Calculated properties

Calculations on Cr on Hf's site in monoclinic HfO2 (P21/c) (charge -1, spin 3/2, about C1 symmetry, nucleus: Cr with 6 O at 1.92 to 2.23 Å, part of the defect and with the most spin) with r²SCAN on HSE06 geometries (remark: not checked against measurements) yield a quadrupole coupling eQVzz/h of ⁵³Cr of 5.15 MHz.
Calculations on Cr on Ga's site in beta-Ga2O3 (C2/m) (charge +2, spin 1/2, on the Ga site with 4 O at a mean 1.84 Å, about Cs symmetry, nucleus: Cr with 4 O at 1.67 to 1.71 Å, part of the defect and with the most spin) with r²SCAN on HSE06 geometries (remark: not checked against measurements) yield a quadrupole coupling eQVzz/h of ⁵³Cr of 13.0 MHz.
With r²SCAN on HSE06 geometries, we obtain for Cr on In's site in bixbyite In2O3 (Ia-3) (charge +1, spin 1, on the In site with 6 O at a mean 2.19 Å, about C2 symmetry, nucleus: Cr with 6 O at 1.90 to 2.12 Å, part of the defect and with the most spin) (remark: not checked against measurements) a quadrupole coupling eQVzz/h of ⁵³Cr of 22.2 MHz.
Calculations on a chromium substitutional on silicon (Cr_Si) in β-Si₃N₄ (P6₃/m, No. 176) (charge -2, spin 2, about Cs symmetry, nucleus: Cr with 4 N at 1.94 to 2.00 Å, part of the defect and with the most spin) with HSE06 (remark: not checked against measurements; the sign means little, as η is near 1) yield a quadrupole coupling eQVzz/h of ⁵³Cr of 37.5 MHz and a field-gradient asymmetry η of 0.95.
Calculations on interstitial Cr in diamond cubic Si (Fd-3m) (charge +1, spin 5/2, about Td symmetry, nucleus: Cr with 10 Si at 2.47 to 2.76 Å, part of the defect and with the most spin) with DD-PBE0 on HSE06 geometries (remark: not checked against measurements) yield a quadrupole coupling eQVzz/h of ⁵³Cr of 0.00 MHz.